DFT results

Calculations on Tc2NiRbO8 [C2/m] with r²SCAN+U yield an average Bader charge of Rb of 0.91 e, an average Bader charge of Ni of 1.42 e, an average Bader charge of Tc of 2.50 e and an average Bader charge of O of -0.92 e. Calculations on ordered Cr2Ga0.5Al0.5C [P-6m2] with r2SCAN meta-GGA yield an average Bader charge of Cr of 0.78 e, an average Bader charge of Ga of -0.37 e, an average Bader charge of Al of 0.31 e and an average Bader charge of C of -1.53 e. Calculations on Nb4ZnTe8 [F-43m] with r²SCAN+rVV10 yield an average Bader charge of Zn of 0.54 e, an average Bader charge of Nb of 1.21 e and an average Bader charge of Te of -0.67 e. With r2SCAN meta-GGA, we obtain for UO10H2S2 [P21/c] an average Bader charge of U of 3.16 e, an average Bader charge of H of 0.67 e, an average Bader charge of S of 4.10 e and an average Bader charge of O of -1.27 e. Calculations on ZnY4 [C2/m] with r2SCAN meta-GGA yield an average Bader charge of Y of 0.58 e and an average Bader charge of Zn of -2.12 e. Calculations on GaZnAu2Y [I-4m2] with r2SCAN meta-GGA yield an average Bader charge of Y of 1.86 e, an average Bader charge of Au of -1.28 e, an average Bader charge of Zn of 0.34 e and an average Bader charge of Ga of 0.37 e. With r2SCAN meta-GGA, we obtain for ZrMg3Sc4 [P4/mmm] an average Bader charge of Sc of 0.86 e, an average Bader charge of Mg of -0.69 e and an average Bader charge of Zr of -1.38 e. With r2SCAN meta-GGA, we obtain for ZnNi3Ca4 [Pmm2] an average Bader charge of Ca of 1.29 e, an average Bader charge of Ni of -1.35 e and an average Bader charge of Zn of -1.08 e. With r²SCAN+rVV10, we obtain for AlSr3As3 [Pnma] an average Bader charge of Sr of 1.41 e, an average Bader charge of Al of 1.85 e and an average Bader charge of As of -2.03 e. With r2SCAN meta-GGA, we obtain for Zr4SbAsP2 [P-6m2] an average Bader charge of Zr of 1.63 e, an average Bader charge of Sb of -1.26 e, an average Bader charge of As of -1.49 e and an average Bader charge of P of -1.89 e. With r²SCAN+rVV10, we obtain for C18H28F6O6Zn [P-1] an average Bader charge of Zn of 1.46 e, an average Bader charge of H of 0.07 e, an average Bader charge of C of 0.45 e, an average Bader charge of O of -1.21 e and an average Bader charge of F of -0.68 e. With r2SCAN meta-GGA, we obtain for SnAuRhNi [F-43m] an average Bader charge of Ni of 0.08 e, an average Bader charge of Rh of -0.37 e, an average Bader charge of Au of -0.44 e and an average Bader charge of Sn of 0.72 e.